First-principles data

1. diffusion of Al along the Σ11 (113)[1-10] symmetric tilt GB in fcc Ir: RPBE (remark: the same calculation in r2SCAN missed its lab check) segregation energy relative to the most stable site in bulk Ir (negative = favourable) -0.20 eV